{"formula": "amorphous phase of InGaZnO₄ (270 K/ps quench)", "case": "O atom (bonded to 2 Ga and 2 Zn; 2.61 Å from the defect) at interstitial H (charge +1; as a hydroxyl; nearest metals Ga at 2.3 Å, In at 2.5 Å, Ga at 2.5 Å, Zn at 2.6 Å and Ga at 2.7 Å)", "xc": "LAK on r²SCAN geometries", "remark": "such values missed their lab check; a learned potential made the glass", "¹⁷O C_Q [MHz]": -2.25}
{"formula": "amorphous In-Ga-Zn oxide (In:Ga:Zn = 1:2:1)", "case": "O atom (bonded to 2 In and 2 Zn; 3.96 Å from the defect) at an O vacancy (charge 0; the missing O was bonded to 1 In, 2 Ga and 1 Zn; nearest metals Ga at 1.6 Å, In at 1.7 Å, Ga at 2.5 Å, Zn at 2.6 Å and In at 3.8 Å)", "xc": "HSE06 on r²SCAN geometries", "remark": "such values missed their lab check; a learned potential made the glass", "¹⁷O C_Q [MHz]": -2.25}